| crystal | space group | case | functional | result |
|---|---|---|---|---|
| Ba5SrLa2In8 | I4/mmm | - | hybrid DFT (HSE06) | volume 36.1 Å³/atom |
| Ni3RhPt2 | P3m1, No. 156 | - | MACE-MPA-0 (machine-learned potential) | volume 13.4 Å³/atom |
| ScTiPbN | P-3m1, No. 164 | constrained to the ScTiSnN lattice | DFT (r2SCAN) | mean distance to the nearest neighbour 2.364 Å; mean distance from the Pb site to its 12 nearest neighbours 3.130 Å |
| CrVZrN3 | P3m1, No. 156 | ε_biax = +0.75% in the (0001) plane | DFT (r2SCAN) | density of states within about 0.2 eV of the Fermi level 0.420 states/eV per atom; spin polarisation near the Fermi level 50.30 %; largest spin moment on one atom 2.570 μB |
| BaMg2Si2O7 | C2/c, No. 15 | uniaxial [100] strain of +1% | r²SCAN+D3(BJ)-ATM+SOC | energy relative to the unstrained cell 0.325 meV/atom; uniaxial stress, positive in tension 0.782 GPa |
| ordered MnSe0.5Te0.5 | Pmmn, No. 59 | constrained to the Cd2SeTe lattice | DFT (PBEsol) | reflectance at 589 nm 37.92 %; refractive index at 589 nm 3.936; extinction coefficient at 589 nm 0.999; refractive index at 193 nm 1.351; extinction coefficient at 193 nm 1.732 |
| WRu3FeSi5 | P4mm | - | vdW-DF-cx | density of states within about 0.2 eV of the Fermi level 0.456 states/eV per atom |
| Sc2STe2 | Cm | - | MACE-MPA-0+D3(BJ) (machine-learned potential) | lowest optical phonon at the zone centre (negative if imaginary) 44.49 cm⁻¹ |